r²SCAN run on monoclinic F3Ge2HIn4O9 (Pc) finished: magnetization M = 0.00 μ_B/atom
r2SCAN+rVV10 run on tetragonal Ba6O2Sb3 (I4/mmm) finished: magnetization M = 0.00 μ_B/atom
r²SCAN run on monoclinic Fe3Ga3Mn2 (Cm) finished: magnetization M = 0.00 μ_B/atom
r2SCAN+rVV10 run on cubic CuIn31P32 (P-43m) finished: magnetization M = 0.00 μ_B/atom
HSE run on rhombohedral GaSSi (R-3m) finished: magnetization M = 0.00 μ_B/atom
r2SCAN+rVV10 run on monoclinic Sb2Sc5 (C2/c) finished: magnetization M = 0.36 μ_B/atom
r²SCAN run on Li32Ta31SiO64 (Cm) (remark: the magnetic order is undecided) finished: magnetization M = 0.01 μ_B/atom
HSE run on BaSrPrNbO6 (P-1) (remark: 4f moments left out) finished: magnetization M = 0.00 μ_B/atom
r²SCAN run on trigonal As4BaMg5 (P-3m1) finished: magnetization M = 0.00 μ_B/atom
r²SCAN run on rhombohedral Ca3LaP3 (R3c) finished: magnetization M = 0.00 μ_B/atom
GGA-PBEsol run on tetragonal Ge2Ti3 (P4/mbm) finished: magnetization M = 0.00 μ_B/atom
HSE06+D3 run on tetragonal Li3PS4 (I-42m) finished: magnetization M = 0.00 μ_B/atom
r²SCAN run on monoclinic Ca5O6Zn (C2/m) finished: magnetization M = 0.00 μ_B/atom
r²SCAN run on Bi2CoFeO6 (R3) finished: magnetization M = 0.00 μ_B/atom
HSE run on Ni2O(SO4) (C2/m) (remark: the magnetic order is undecided) finished: magnetization M = 0.00 μ_B/atom
r²SCAN run on rhombohedral O12Pu6U (R-3) finished: magnetization M = 1.58 μ_B/atom